At the DFT-HSE06 level, the N–F complex (NO–FO) in o-HfO2 (Pca21) (charge +1, spin 1/2, on the O site with 3 Hf at a mean 2.10 Å and the O site with 3 Hf at a mean 2.10 Å, about C1 symmetry, nucleus: Hf with 1 N at 2.10 Å and 6 O at 2.13 to 2.22 Å, 2.1 Å from the atom with the most spin) (remark: the electron may be partly the host's own; the isotropic part lacks core polarization) shows a principal ¹⁷⁷Hf hyperfine value (smallest in size) of -23.3 MHz, a principal ¹⁷⁷Hf hyperfine value (middle in size) of -24.9 MHz and a principal ¹⁷⁷Hf hyperfine value (largest in size) of -25.7 MHz.